First-principles data

compound	space group	method	result
tetragonal ordered MgS0.25Se0.75	I-42m	DFT-PBEsol	softest optical mode frequency at q = 0 (negative if unstable) 80.73 cm⁻¹; mean electronic dielectric constant ε∞ 4.617; direction-averaged n(0) 2.149; Δn (ne − no) 0.002
orthorhombic Mg5Pt3	Cmmm	rev-vdW-DF2	DOS near EF (about ±0.2 eV) 0.304 states/eV per atom